| Compound | Theory | Shortest bond from adsorbate C to surface Pt [Å] | Longest C-H bond length within the adsorbate [Å] | Longest C-C bond length within the adsorbate [Å] |
|---|---|---|---|---|
| CH2CCH2/Pt(111) adsorption system | rev-vdW-DF2 | 2.01 | 1.10 | 1.46 |